First-principles data

vdW-DF-C09 gives GeSiO₄ (C2) (C2 order with 12% unlike pairs) (remark: doubtful: it includes the strain energy of another functional's geometry) an energy relative to the C2 order with 75% unlike pairs of -16.67 meV/atom.